{"formula": "cadmium(II) bromide", "sg": "R-3m", "case": "two-dimensional (2D) nanosheet, 4L", "xc": "HSE06+D3", "electron affinity χ [eV]": 3.88}
{"formula": "LaPd4ZnAl2", "sg": "R-3m", "case": "Ga substituting for Zn (Ga_Zn), on 1 of 4 sublattice sites", "xc": "r²SCAN", "lattice parameter a [Å]": 4.271, "unit cell dimension c [Å]": 26.79, "average distance from the dopant site to its 8 nearest neighbors [Å]": 2.583, "volumetric strain based on volume per atom [%]": 0.336}
{"formula": "TaWN", "sg": "P4/nmm", "xc": "r²SCAN", "density of electronic states g(E) within roughly 0.4 eV on either side of the Fermi level [states/eV per atom]": 0.223}
{"formula": "Pb8S4Se3Te", "sg": "P-1", "xc": "GW (G0W0@r2SCAN)", "computed width of the largest electronic gap close to E_F [eV]": 0.782, "computed HOMO-LUMO energy gap ΔE_HL [eV]": 0.782}
{"formula": "aluminium nitride", "sg": "P42/mnm", "case": "(110) surface plane, t_film = 13.1 Å", "xc": "HSE06", "surface energy per unit area [J/m^2]": 2.53}
{"formula": "NiRh2Al3", "sg": "P-3m1", "case": "neutral Rh vacancy (V_Rh), calculated in a cell of 36 atoms", "xc": "r²SCAN", "average outward movement of the atoms coordinating the defect site [Å]": -0.083, "largest displacement of a host atom [Å]": 0.092}
{"formula": "CuZnP2O7", "sg": "C2", "case": "F substituting for O (F_O) (site 1 of 4), on 1 of 28 sublattice sites", "xc": "PBEsol", "total spin magnetic moment of the cell [Bohr magnetons]": 3}
{"formula": "Sc4AsP2Se", "sg": "P4/mmm", "xc": "MACE-MPA-0 (machine-learned potential)", "bulk elastic modulus [GPa]": 93}
{"formula": "Mg3ZnAg2F10", "sg": "Cm", "xc": "PBEsol", "polycrystalline transverse sound velocity [km/s]": 2.332, "Θ_D (elastic) [K]": 335.5}
{"formula": "ZrNb2WN4", "sg": "P3m1", "case": "(11-20) surface, 7.4 Å film", "xc": "r2SCAN+SOC", "remark": "doubtful: it includes the strain energy of another functional's geometry", "surface energy per unit area [J/m^2]": 2.28}
{"formula": "FePt2Au", "sg": "R-3m", "xc": "PBEsol", "remark": "without LO-TO splitting", "highest-frequency Γ mode without LO–TO splitting [cm-1]": 282}
{"formula": "ThPtAl", "sg": "P-62m", "case": "(10-10) surface plane, t_film = 18.7 Å", "xc": "PBEsol", "work function Φ [eV]": 3.08}
{"formula": "Pd3AuBi2Sb6", "sg": "R-3", "case": "Pb substituting for Bi, 1 in 8", "xc": "r²SCAN", "density of electronic states g(E) within roughly 0.4 eV on either side of the Fermi level [states/eV per atom]": 0.392}
{"formula": "WPt14Pd", "sg": "P4/mmm", "case": "neutral Pd on the Pt site (Pd_Pt) (site 3 of 5), calculated in a cell of 32 atoms", "xc": "PBEsol", "density of electronic states g(E) within roughly 0.4 eV on either side of the Fermi level [states/eV per atom]": 1.209}
{"formula": "Cs2MgCl4", "sg": "I4/mmm", "case": "(100) surface plane, t_film = 5.1 Å", "xc": "N12-SX", "electron affinity χ [eV]": 1.14}
{"formula": "Pt4Pd3", "sg": "Immm", "xc": "PBEsol", "bulk elastic modulus [GPa]": 253}
{"formula": "Ni3Ga7", "sg": "Im-3m", "case": "neutral native Ni interstitial (Ni_i), 40-atom cell, Ga-rich growth conditions", "xc": "PBEsol", "formation energy E_f [eV]": 1.52}
{"formula": "Hf2TiVN4", "sg": "R-3m", "case": "(11-20) surface plane, t_film = 6.2 Å", "xc": "HSE06", "computed band-gap energy [eV]": 0.00}
{"formula": "dizinc stannate", "sg": "Cmmm", "case": "S substituting for O (S_O) (3-fold site), on 1 of 16 sublattice sites", "xc": "BEEF-vdW", "remark": "doubtful: it includes the strain energy of another functional's geometry", "substitution energy [eV]": 2.79}
{"formula": "LaSe2", "sg": "Immm", "case": "(100) surface, 8.6 Å film", "xc": "HSE06", "ionization potential (IP) [eV]": 5.22}
{"formula": "Cu2HPS4", "sg": "P1", "xc": "PBEsol", "Θ_D (elastic) [K]": 367.9}
{"formula": "W4MoS7Se3", "sg": "Cm", "case": "two-dimensional (2D) nanosheet, 2L", "xc": "HSEsol+SOC", "remark": "doubtful", "ionization potential (IP) [eV]": 5.79}
{"formula": "Cd7SSe2Te4", "sg": "Cm", "case": "neutral Cd vacancy (site 4 of 7), 28-atom cell", "xc": "r2SCAN+D3(BJ)-ATM", "remark": "doubtful: the moment doesn't fit the electron count, so bands are partly filled on this k-mesh", "total spin magnetic moment of the cell [Bohr magnetons]": 1.333, "max. atomic spin moment m_s [Bohr magnetons]": 0.333}
{"formula": "TaFe", "sg": "Pm-3m", "case": "(110) surface plane, t_film = 4.3 Å", "xc": "r²SCAN", "net magnetic moment μ [μB/atom]": 0.20}